Computed values

Task: estimate the LAK on r2SCAN geometries result for Si3Ge (P-4m2) with Sb on 0.694% of the Si sites (2.5×10²⁰ cm⁻³) (ordered alloy, periodic array of neutral dopants, site beside 2 Si and 2 Ge, at the undoped r2SCAN lattice, site symmetry mm2, no spin-orbit coupling) (remark: not checked against measurements; another form is close in energy, and other methods may prefer it).
Answer: number of free electrons per dopant 1

Q: What does PBE0-D3(BJ) give for the gas-phase reaction Ti(NEtMe)(OMe)3 → Ti(NHMe)(OMe)3 + C2H4?
A: The magnitude of the transition state's imaginary frequency is 885 cm-1, the C-H distance in the transition state (breaking bond) is 1.726 Å, the N-C distance in the transition state (breaking bond) is 1.543 Å and the N-H distance in the transition state (forming bond) is 1.139 Å.

Task: estimate the DFT-r2SCAN result for a Ga atom (bonded to 5 O; 3.73 Å from the defect) at interstitial H (charge -1; as a hydroxyl; nearest metals Ga at 2.4 Å, In at 2.5 Å, In at 2.8 Å, Ga at 2.9 Å and Ga at 3.0 Å) in amorphous In-Ga oxide (In:Ga = 1:2) (remark: such values missed their lab check; a learned potential made the glass; it may ionize in a larger cell; metals trap two of the electrons, and in HSE06 such forms are almost never as stable as charge +1).
Answer: quadrupole coupling C_Q of ⁷¹Ga 8.5 MHz and field-gradient asymmetry η 0.87

Q: What does r2SCAN+rVV10 give for a surface Al atom (bonded to 6 Ni and 2 Al, and to O of the adsorbate; 0.2 Å above the adsorbate-free surface's top heavy atom; one of 2 alike) beside intact adsorbed Ti(OMe)4 on bare, unpassivated (110) NiAl (areal coverage of 1.08 per square nanometer)?
A: The shortest bond length Al-Ni is 2.50 Å, the longest bond length Al-Ni is 2.73 Å, the shortest bond length Al-Al is 2.89 Å, the longest bond length Al-Al is 2.90 Å and the bond length Al-O (to the adsorbate) is 1.88 Å.

Task: estimate the DFT-r2SCAN result for GaN:Se (P6_3mc, N_Se = 9.2×10²⁰ cm⁻³, substitutional on 2.08% of the N sublattice) (neutral dopants in a periodic supercell, undoped r2SCAN lattice parameters, without SOC) (remark: not checked against measurements).
Answer: Fermi level above the conduction band edge 1.156 eV

Q: What does DFT-HSE06 give for H_O (one H on an O site) in amorphous In-Ga-Zn oxide with In:Ga:Zn = 3:2:1 (E$_{F}$ = E$_{CBM}$, μ referenced to ½O$_{2}$ and ½H$_{2}$) (remark: a learned potential made the glass; not checked against measurements)?
A: The standard deviation over sites of the formation energy (charge +1) is 0.29 eV.

Q: What does RPBE give for adsorbed Pd cluster of size n = 5 on Co(0001) (lowest-energy non-flat-lying structure)?
A: The shortest Pd-Pd distance within the cluster is 2.72 Å, the shortest distance to a surface Co atom is 2.52 Å, the net Bader charge on the cluster is -0.75 e, the net Hirshfeld spin moment on the cluster is 1.3 μB and the adhesion energy against the free cluster frozen in this shape (positive if bound) is 7.19 eV.

Task: estimate the rev-vdW-DF2//r2SCAN+rVV10 result for the reaction O-H* + Hf(OiPr)4 → O-Hf(OiPr)3* + iPrOH (Hf(OiPr)4 = tetraisopropoxohafnium) at a full inhibitor layer of bis(dimethylamino)dimethylsilane (bound by SiMe2(NMe2)2 + H* → SiC4H12N* + C2H7N; 2.1 per nm²) on amorphous SiO$_{2}$ surface bearing 4.1 OH groups per nm² (supercell area of 1.45 nm²) (remark: not checked against measurements; an unconfirmed saddle; one patch of a glass that a learned potential made; the slab has a lower form).
Answer: transition-state energy (relative to the separated reactants) 0.08 eV, activation barrier (from the adsorbed state) 0.99 eV and shift of the transition-state energy by the inhibitor (inhibited less uninhibited surface, each at its best site) 1.25 eV

Task: estimate the harmonic transition-state theory on rev-vdW-DF2 result for the reaction AlH(CH3)2I* → AlH(CH3)2* + I* on Al-terminated θ-CuAl2(001) (remark: this method missed its lab check on barriers).
Answer: log10 of the forward rate constant in s⁻¹ (200 °C) 12.3, log10 of the forward rate constant in s⁻¹ (300 °C) 12.3, log10 of the forward rate constant in s⁻¹ (400 °C) 12.2 and log10 of the backward rate constant in s⁻¹ (300 °C, per site at unit coverages) 11.6

Task: estimate the r2SCAN+rVV10 result for Ca+Ge co-substituted rocksalt AlN (cation-site fractions: 12.5% Ca, 12.5% Ge) (σ = 0, single SQS configuration, Al$_{36}$Ca$_{6}$Ge$_{6}$N$_{48}$) (remark: this method missed its lab check).
Answer: energy relative to the wurtzite phase 403.0 meV per formula unit

Q: What does scalar-relativistic LDA give for a single gas-phase pair of neutral Re and Au atoms (lowest-lying state found, central collision (b = 0), energy in the centre-of-mass frame) (remark: not checked against measurements; lacks spin-orbit coupling, which matters here)?
A: The distance of closest approach (at 1 eV) is 1.935 Å, the distance of closest approach (at 3 eV) is 1.860 Å, the distance of closest approach (at 10 eV) is 1.702 Å, the distance of closest approach (at 30 eV) is 1.494 Å, the distance of closest approach (at 100 eV) is 1.240 Å and the distance of closest approach (at 300 eV) is 1.010 Å.

Task: estimate the DFT-r2SCAN result for O vacancy with added H near the amorphous SiO$_{2}$/amorphous InGaZnO$_{4}$ interface (model 2) (d$_{int}$ = 0.5 Å (in a-InGaZnO$_{4}$, from interface #1)) (remark: one site in one model; the passivant doesn't stay bonded at the defect; this method missed its lab check).
Answer: O-H bond length (charge state +3) 0.971 Å, harmonic O-H stretch wavenumber (charge state +3) 3686 cm-1, anharmonic O-H stretch wavenumber (charge state +3) 3510 cm-1, harmonic O-D stretch wavenumber (charge state +3) 2684 cm-1 and anharmonic O-D stretch wavenumber (charge state +3) 2590 cm-1

Task: estimate the HSE06 (partly with r2SCAN force constants) + T-matrix and Boltzmann transport result for W on Ga's site in zinc-blende GaP [F-43m] (charge +1, 2 unpaired electrons, no free-carrier scattering, 1e20 defects/cm³, 300 K, relaxation-time approximation) (remark: the same calculation in r2SCAN missed its lab check on dopants that give free carriers; the defect's scattering is probably a little low; leaves out scattering by the defect's spin or reorientation; from a small supercell, whose images affect the defect strongly).
Answer: phonon frequency (below which 50% of the heat is carried) 1.4 THz and phonon mean free path (below which 50% of the heat is carried) 520 nm

Q: What does transition-state theory on rev-vdW-DF2//r2SCAN+rVV10 give for 1-hexene adsorbed on pristine (100) surface of TiN (1.16 nm² slab cell, gas phase at 10 Pa) (remark: not checked against measurements; crowded by its periodic images)?
A: The log10 of the equilibrium fractional coverage by the intact molecule, ignoring reactions (250 °C) is -7.3.

Task: estimate the r2SCAN+rVV10 result for Gd-substituted polar orthorhombic Hf$_{0.5}$Zr$_{0.5}$O$_{2}$ with Gd on 6.25% of cation sites and 1.56% of the O sites vacant to compensate it ((111) film, -3% biaxial strain, Hf$_{15}$Zr$_{15}$Gd$_{2}$O$_{63}$ SQS cell, homogeneous polarization switching with polar and spacer layers interchanged) (remark: this method missed its lab check; real films switch at far lower fields).
Answer: intrinsic coercive field from the path's steepest slope (forward) 8.6 MV/cm and intrinsic coercive field from the path's steepest slope (backward) 5.5 MV/cm

Task: estimate the DFT-r2SCAN result for Ag [Fm-3m] (in shear on (111) along [11-2], other stresses relaxed) (remark: this method missed its lab check; so low a stress is rough, and there may be a later peak).
Answer: ideal shear strength (first peak of the true stress) 1.25 GPa and ratio of the ideal strength to the shear modulus 0.069

Q: What does r2SCAN+rVV10 give for the reaction ZnH* + F* + H2(g) → ZnH2* + HF(g) at a top Zn atom (originally bonded to 4 F and 1 O) on (10-10) surface of fluorinated wurtzite-type ZnO, 11.9 F atoms/nm² (cell area 1.34 nm²) (remark: not checked against measurements; a state may be metastable; the surface is metastable, as it has a lower form)?
A: The reaction energy of the ligand's uptake is 0.69 eV.

Q: What does HSE06 ΔSCF give for a Si atom (bonded to 4 O at 1.59 to 1.70 Å; 2.4 Å into the amorphous SiO2 from the Si/SiO2 interface at the channel's upper face) in a stack of Al$_{2}$O$_{3}$-on-SiO$_{2}$ dielectric stack on the (001) surface of silicon (remark: atoms' shifts narrowly missed their lab check; one small model of the interface; the frozen core made Si's shifts 12% too large in test molecules; includes this model's interface dipole)?
A: The core-level Si 2p binding-energy shift (relative to the mean line inside the Si) is 4.11 eV.

Q: What does DFT-r2SCAN give for O_i in a supercell of amorphous HfO$_{2}$ between TiN(001) electrode slabs (site 6.3 Å from the electrode's outer plane (interface 1, in a-HfO$_{2}$), 8.6×10¹³ /cm²) (remark: one site in one model; includes a wider rearrangement of the stack; a lone defect's would differ; only one void was searched; not checked against measurements)?
A: The formation energy at the electrode's Fermi level (against O2 molecules) is -4.01 eV.

Q: What does PBE0-D3(BJ)//ωB97X-D3(BJ) give for the gas-phase dissociation Hf(OH) → Hf + OH (remark: not checked against measurements; an atom's spin-orbit lowering may be too small)?
A: The bond dissociation energy at 0 K is 5.55 eV.

Task: estimate the ωB97M-V/SMD//B3LYP-D4 with no outer waters result for [SbCl$_{3}$(OH)]⁻(aq) (singlet, see-saw structure).
Answer: intrinsic atomic orbital charge on Sb 1.34 e, mean intrinsic atomic orbital charge per Cl ligand -0.60 e, intrinsic atomic orbital charge on the hydroxide ligand -0.53 e and intrinsic atomic orbital charge on the most positive H 0.391 e

Q: What does PBE0-D3(BJ)//ωB97X-D3(BJ) give for the reactant complex of the gas-phase reaction Hf(CH3O)3Cp + Si(O)(OSiH3)2 → Hf(OSi(OSiH3)2(cyclo[CHCHCHCHCH]))(CH3O)3 (singlet; second reactant: a molecular model of a silanone, which is an Si=O; surface modeled: silica) (remark: not checked against measurements)?
A: The enthalpy at 298 K relative to the separated reactants is -58.8 kJ/mol.

Q: What does r2SCAN+rVV10 give for the reaction PCl3 → PCl2* + Cl* on bare (100)-oriented Ge surface reconstructed into a p(2×2) pattern of tilted dimers (supercell area of 1.28 nm²)?
A: The P-Ge distance at the transition state (a bond that the reaction forms) is 2.90 Å, the Cl-Ge distance at the transition state (a bond that the reaction forms) is 3.06 Å, the P-Cl distance at the transition state (a bond that the reaction breaks) is 2.17 Å, the lower bound on the transition state's imaginary frequency is 48 cm-1 and the zero-point correction to the transition-state energy (relative to the separated reactants) is 0.00 eV.

Task: estimate the harmonic transition-state theory on r2SCAN+rVV10//rev-vdW-DF2 result for the surface reaction BO(ads) → B(ads) + O(ads) on Mo(321) (remark: the same calculation in rev-vdW-DF2 missed its lab check on barriers).
Answer: log10 of the forward rate constant in s⁻¹ (200 °C) 3.4, log10 of the forward rate constant in s⁻¹ (300 °C) 5.0, log10 of the forward rate constant in s⁻¹ (400 °C) 6.2 and log10 of the backward rate constant in s⁻¹ (300 °C, per site at unit coverages) 4.9

Task: estimate the transition-state theory on ωB97M-V//r2SCAN+rVV10 result for the reaction O-H* + TiCl4 → O-TiCl3* + HCl (first ligand exchange) on hydroxylated anatase TiO$_{2}$(001) with 4.7 terminal OH/nm² (surface supercell of 1.28 nm²) (remark: r2SCAN+rVV10 missed its lab check on barriers; a more strongly bound state lies off this path; other bonds change too; the products lie above the transition state).
Answer: log10 of the rate constant of crossing the barrier in s⁻¹ (from the adsorbed state, 100 °C) 9.8, log10 of the rate constant of crossing the barrier in s⁻¹ (from the adsorbed state, 200 °C) 10.4, log10 of the rate constant of crossing the barrier in s⁻¹ (from the adsorbed state, 300 °C) 10.8 and log10 of the rate constant of crossing the barrier in s⁻¹ (from the adsorbed state, 400 °C) 11.1

Q: What does PBEsol on r2SCAN geometries give for an Zn atom dissolved interstitially in amorphous Si$_{3}$N$_{4}$ (charge state q = 0, lowest-energy site per supercell, averaged over supercells) (remark: not checked against measurements; a learned potential made the glass; the guest binds to a flaw of the glass in some cells)?
A: The solution energy (against bulk Zn) is 0.64 eV and the solution energy (against a free Zn atom) is -0.94 eV.

Task: estimate the LAK on r2SCAN geometries result for an O atom (bonded to 3 Ga and 1 Zn; 3.23 Å from the defect) at interstitial H (charge -1; as H on metal; nearest metals Zn at 1.7 Å, Zn at 1.8 Å, Zn at 1.9 Å, Ga at 3.1 Å and Ga at 3.5 Å) in a-GaZnO (Ga:Zn = 2:1) (remark: such values missed their lab check; a learned potential made the glass; usually not the lowest form at this charge; includes a lasting rearrangement of the glass).
Answer: quadrupole coupling C_Q of ¹⁷O -1.88 MHz

Task: estimate the DFT-HSE06 result for the selenium–vacancy pair in diamond cubic Si [Fd-3m, cubic] (charge +1, spin 1/2, about Cs symmetry, nucleus: Si with 3 Si at 2.36 to 2.48 Å, 3.68 Å from the atom with the most spin, mean of 2 alike).
Answer: net spin on the atom (in its Voronoi cell) 0.030 electrons, net s spin on the atom (in its PAW sphere) 0.004 electrons, net p spin on the atom (in its PAW sphere) 0.005 electrons and net d spin on the atom (in its PAW sphere) 0.002 electrons

Q: What does r2SCAN+rVV10 give for the band of the Hf-O stretch of OH bonded to two Hf (mixed with the skeletal bend at Hf bonded to three Cl and three O; one mode per cell) at the reacting site before the step O-HfCl3* + H2O → O-HfCl2(OH)* + HCl (earlier: HfCl4 binds at O-H and loses Cl as HCl) on hydroxylated monoclinic HfO2(-111), with 2.3 terminal OH and 2.3 bridging OH per nm² (1.3 nm² cell) (remark: such values missed their lab check in r2SCAN+rVV10; less sure, as it couples to atoms that were held)?
A: The harmonic wavenumber is 438 cm-1 and the harmonic wavenumber with D in place of H is 423 cm-1.

Task: estimate the DD-PBE0 on HSE06 geometries result for a vacancy of Hf in HfZrO4 [Pc] (polar orthorhombic phase, Hf and Zr in alternate (001) planes, charge -3, spin 1/2, about C1 symmetry, nucleus: Zr with 7 O at 2.00 to 2.31 Å, 2.14 Å from the atom with the most spin) (remark: this charge is never the stable one).
Answer: quadrupole coupling eQVzz/h of ⁹¹Zr 22.7 MHz and net spin on the atom (in its Voronoi cell) -0.010 electrons

Q: What does r2SCAN+rVV10 give for a free-standing (101) film of 6 cation layers cut from tetragonal (P42/nmc) HfO2 (indexed on a 3.6 × 3.6 × 5.2 Å cell, bare, doped with 1 La for Hf and 1 interstitial H per 45 Å² cell, dopants in the outermost cation layer) (remark: not checked against measurements; the doped film is only metastable)?
A: The solution energy (taking up hexagonal La2O3 and H2O and giving off monoclinic HfO2) is -2.503 eV per La and the change on doping in the vacuum-level step (face near the dopants minus far face) is -1.29 eV.

Q: What does scalar-relativistic PBE0 give for a single gas-phase pair of neutral Mo and Sn atoms (lowest-energy electronic solution found, vs. two non-interacting atoms) (remark: not checked against measurements)?
A: The interaction energy (2.4 Å apart) is -1.018 eV.